First-principles data

At the HSE06 on r²SCAN geometries level, an In atom (neighbours O at 2.10, 2.14, 2.20, 2.21 and 2.32 Å; nearest metal In at 3.25 Å; 4.85 Å from the defect) at an O vacancy (charge +1; the missing O was bonded to 4 In; nearest metals In at 1.9 Å, In at 2.2 Å, In at 2.2 Å, In at 2.7 Å and In at 4.0 Å) in amorphous In2O3 (remark: a learned potential made the glass; it may ionize in a larger cell; this form is never the stable one in HSE06) shows a s-orbital spin population in the atom's PAW sphere of 0.003 electrons, a spin-up minus spin-down p occupancy of the atom's PAW sphere of 0.002 electrons and a d-projected spin population within the atomic PAW sphere of 0.001 electrons.
According to harmonic transition-state theory on r²SCAN+rVV10//rev-vdW-DF2, the reaction cyclo[CH2CH2CH2CHCHCH]* → chd* + H* on Mo(111) (chd: 1,3-cyclohexadiene) (remark: the same calculation in rev-vdW-DF2 missed its lab check on barriers) has a 200 °C forward rate constant, log10(k/s⁻¹) of 11.9, a 300 °C forward rate constant, log10(k/s⁻¹) of 12.2, a 400 °C forward rate constant, log10(k/s⁻¹) of 12.3 and a log10 of the reverse rate constant in s⁻¹ at 300 °C, per site at unit coverages of 6.7.
According to r²SCAN+rVV10, the reaction O-[C3H9Si]* + Hf(MeCp)2Me(OMe) → O-Hf(MeCp)2(OMe)* + [C3H9Si]Me (Hf(MeCp)2Me(OMe) = methoxo(methyl)bis(methylcyclopentadienyl)hafnium) at a full inhibitor layer of (dimethylamino)trimethylsilane (bound by SiMe3(NMe2) + H* → SiC3H9* + C2H7N; 2.5 per nm²) on non-crystalline HfO2 with 6.7 surface OH groups per square nanometer (supercell area of 1.19 nm²) (remark: a spectator ligand has slipped on or left its metal; an unconfirmed saddle; one patch of a glass that a learned potential made) has an atoms-in-molecules (AIM) charge of the reacting O atom at the transition state of -1.48 e, an atoms-in-molecules (AIM) charge of the reacting Si atom at the transition state of 2.96 e, an atoms-in-molecules (AIM) charge of the reacting Hf atom at the transition state of 2.34 e and an atoms-in-molecules (AIM) charge of the reacting C atom at the transition state of -0.71 e.
According to r²SCAN+rVV10, wurtzite GaN with Be on 8.33% of the cation sites and Ti on 8.33% of the cation sites (stress-free, one quasi-random Ga40Be4Ti4N48 cell, single domain) (remark: this method missed its lab check) has a d33 of 2.9 pm/V, a d31 of -1.4 pm/V, a d15 of -2.4 pm/V and an effective piezoelectric coefficient d33,f of a clamped film along c of 2.12 pm/V.